Calculated properties

Calculations on a (0001) film of Mn3Ir (about 8 Å thick, with Al for the outermost Mn) with DFT (LDA) yield a mean NN distance of 2.437 Å, a geometric thickness (center to center of the outermost atoms) of 6.391 Å and a first-neighbor distance from a substitutional site to the film's host atoms of 2.543 Å.